We ran hybrid DFT (HSE06) on a Si vacancy with added 2 H near the interface of Si2N2O on Si(001) (3.5 Å into the Si from interface 1) (remark: one site in one model; includes a wider rearrangement of the stack; an unsure charge correction; a broken-symmetry spin state; this method missed its lab check) and found that its energy of the +1/0 charge transition level above the valence-band maximum of silicon is 0.85 eV.

We ran DFT-PBEsol on randomly distributed substitutional Pt on Ni sites in nickel disilicide [Fm-3m] (12.1 per 100 lattice sites, or 36% of the Ni sites) and found that its electronic density of states at the Fermi energy, N(EF) is 0.28 states/(eV atom).

We ran hybrid DFT (HSE06) on a Ga vacancy near the interface of SiO2 on the polar faces of GaN (1.2 Å into the GaN from interface 2, the N face, (000-1), of GaN against SiO2, at a site bonded to 4 N) (remark: one site in one model) and found that its total spin magnetisation in charge state +1 is 0.00 μ_B and its minimum nitrogen–nitrogen separation across the vacancy in the +1 charge state is 1.10 Å.

We ran DFT (r2SCAN) on an Ir atom inserted into amorphous MgAl2O4 (charge 0, mean over cells' lowest sites) (remark: not checked against measurements; a learned potential made the glass) and found that its solution energy referenced to bulk Ir is 4.56 eV and its solution energy referenced to the isolated Ir atom is -2.54 eV.

We ran ωB97M-V//ωB97X-D3(BJ) on the gas-phase ligand exchange Ti(N(CH3)2)2Cl2 + AlH3 → TiH(N(CH3)2)2Cl + AlH2Cl (remark: not checked against measurements) and found that its enthalpy of reaction at 298 K is 23.0 kJ mol⁻¹, its ΔG_rxn (100 °C, 1 bar) is 16.9 kJ mol⁻¹, its ΔG_rxn (200 °C, 1 bar) is 15.0 kJ mol⁻¹, its ΔG_rxn (300 °C, 1 bar) is 13.1 kJ mol⁻¹ and its ΔG_rxn (400 °C, 1 bar) is 11.1 kJ mol⁻¹.

We ran DFT (r2SCAN) on a titanium–strontium defect pair (Ti_Hf–Sr_Hf) in o-hafnium(IV) oxide [Pca21] (in its lowest form at each charge) (remark: the pair may not be bound; not checked against measurements) and found that its relaxation volume in charge state -3 with the Fermi level at the valence band maximum is 15.4 Å3 and its relaxation volume in charge state -3 with the Fermi level at the conduction band minimum is 10.0 Å3.

When a Hf atom (bonded to 5 O at 1.97 to 2.11 Å; 6.0 Å from the defect's centre; 0.8 Å into the amorphous HfO2 from the interface) at interstitial H (charge +1; 1.9 Å into the amorphous Al2O3 from the interface) in a stack of amorphous HfO2 on amorphous Al2O3 is calculated with r²SCAN ΔSCF on HSE06 geometries (remark: atoms' shifts narrowly missed their lab check; one small model of the interface; the frozen core made Hf's shifts 21% too large in test molecules), the ΔBE (Hf 4f, same atom, with defect minus without) is 0.13 eV.

When an O atom (bonded to 4 In at 2.08 to 2.34 Å) in amorphous indium-gallium oxide (2:1 In:Ga) (defect-free, quenched sample 5) is calculated with r²SCAN with semicore states (remark: such values missed their lab check; a learned potential made the glass; the sign means little, as η is near 1), the ¹⁷O QCC (C_Q) is 1.66 MHz.

When a free-standing 2.94 nm thick (110) film of MoSi2 [I4/mmm] (13 atomic layers, with 5.6 H atoms/nm² adsorbed in an ordered layer on the top face) is calculated with PBEsol on rescaled r²SCAN geometries (remark: this method missed its lab check on elements' work functions), the work function Φ averaged over both faces is 4.86 eV.

When a calcium–aluminum defect pair (Ca_Ga–Al_Ga) in wurtzite gallium mononitride (charge 0, spin 1/2, about C1 symmetry, nucleus: Ga with 4 N at 1.93 to 1.96 Å, 1.96 Å from the atom with the most spin) is calculated with hybrid DFT (HSE06) (remark: the isotropic part lacks core polarization), the isotropic hyperfine parameter a(⁶⁹Ga) is -96.5 MHz and the ⁶⁹Ga anisotropic hyperfine parameter b (A∥ = a + 2b) is 1.35 MHz.

We ran DFT-PBEsol on the band of the rock of CH3 bonded to N (the lower in wavenumber of 2 such; 3 modes per cell) at the reacting site after the step SiMe3(NMe2) → SiMe3* + NMe2* on GaAs(110), clean surface (1.4 nm² cell) (remark: the product may have lower forms) and found that its intensity-weighted ⟨ν̃_harm⟩ is 1061 1/cm.

We ran TASK on V_O + S near the interface of a-SiO2 on a-InGaZnO4 (6.4 Å into the amorphous InGaZnO4 from interface 1) (remark: one site in one model; one charge is only metastable; the glass itself may hold the carrier; the same calculation in HSE06 missed its lab check) and found that its ε(+1/0) − E_VBM, a-InGaZnO4 is -0.13 eV.

When the aqueous conversion of [Ga(NO3)3(H2O)3] (octahedral, singlet, ligand bound by 3 O) to [Ga(NO3)3(H2O)2] (octahedral, singlet, ligand bound by 4 O) (balanced by liquid water; ligand, in any protonation state: nitrate) is calculated with PBE0-D3(BJ)/SMD//B3LYP-D4 with no outer waters (remark: not checked against measurements), the ΔG°(25 °C) is 7.9 kJ mol⁻¹.

When the gas-phase protolysis TiCl3I + HI → TiCl2I2 + HCl is calculated with CCSD(T)//ωB97X-D3(BJ) (remark: the same calculation in ωB97M-V missed its lab check on activation energies; its basis overbinds saddles with such heavy atoms, so the barrier is probably too low), the ΔH‡(298 K) relative to separated reactants on the singlet surface is 63.5 kJ mol⁻¹.

When wurtzite AlN co-doped with Mg (8.33% of cation sites) and Zr (8.33% of cation sites) ((0001) film at 0% biaxial strain, one quasi-random Al40Mg4Zr4N48 cell, uniform polarization reversal through the layered hexagonal structure) is calculated with DFT (r2SCAN) (remark: not checked against measurements), the polarization reversal barrier is 328.9 meV per formula unit, the total energy change on polarization reversal with the dopant configuration frozen is 3.5 meV per formula unit and the spontaneous polarisation along c, taken as half the switched charge is 123.7 μC/cm2.

When the protolytic elimination of HCl from SiCl3F + HF to form SiCl2F2 in the gas phase is calculated with transition-state theory with Eckart tunneling on CCSD(T)//ωB97X-D3(BJ) (remark: the same calculation in ωB97M-V missed its lab check on rates), the log10 k_HPL at 100 °C (k in cm³/molecule/s) is -31.0, the log10 k_HPL at 200 °C (k in cm³/molecule/s) is -27.2, the log10 k_HPL at 300 °C (k in cm³/molecule/s) is -24.7 and the log10 k_HPL at 400 °C (k in cm³/molecule/s) is -22.9.